Calculated properties

r2SCAN gives the NbZrN3 (100) surface [Pnma] an ionization potential (IP) of 5.61 eV.
r2SCAN gives the AlHg2CuTe4 (001) surface [I-42m] an ionization potential (IP) of 4.95 eV.
r2SCAN+U gives the (100) surface of BiMnO(AsO4) [P-1] an ionization potential (IP) of 4.83 eV.
r2SCAN gives the V2Ba3O8 (0001) surface [R-3m] an ionization potential (IP) of 4.72 eV.
r2SCAN+rVV10 gives the IrSr3O6 (111) surface [P2_1/c] an ionization potential (IP) of 4.41 eV.
r2SCAN gives the VLuO4 (112) surface [Cmcm] an ionization potential (IP) of 7.23 eV.
r2SCAN+rVV10 predicts that the BaIBr (011) surface [Pnma] has an ionization potential (IP) of 6.62 eV.
r2SCAN+rVV10 predicts that the (110) surface of LiZnP [F-43m] has an ionization potential (IP) of 4.19 eV.